Simulation summary

- LiAg4 [I4/m]: the RPA on formation and cohesion (on r²SCAN's orbitals) RPA-calculated E_form -0.09 eV/atom, RPA cohesive energy 2.57 eV/atom
- RbAg3Au2 [P6/mmm]: the RPA on formation and cohesion (on r²SCAN's orbitals) RPA-calculated E_form -0.07 eV/atom
- Mg2Hg [P4/nmm]: the RPA on formation and cohesion (on r²SCAN's orbitals) RPA-calculated E_form -0.15 eV/atom, RPA cohesive energy 1.20 eV/atom [experiment: Mg2Hg (phase not stated): formation enthalpy = -79.9 kJ/mol, or -0.276 eV/atom (298 K, Knudsen effusion mass spectrometry)]
- Mg8Cu2AgIn3 [P4/mmm]: the RPA on formation and cohesion (on r²SCAN's orbitals) (remark: from fcc In) RPA-calculated E_form -0.09 eV/atom
- AuHgIn [R-3m]: the RPA on formation and cohesion (on r²SCAN's orbitals) (remark: from fcc In) RPA-calculated E_form -0.10 eV/atom
- Sn3SbTe2 [Immm]: the RPA on formation and cohesion (on r²SCAN's orbitals) (remark: from white Sn) RPA-calculated E_form -0.18 eV/atom